Computed values

MnV₂O₅ (space group Cmcm) was studied in HSE06, where its highest magnetic moment on any atom equals 4.03 μB, its net magnetization equals 0.00 T and its energy gain of the FM state over the most stable alternative spin configuration equals -19 meV per magnetic atom.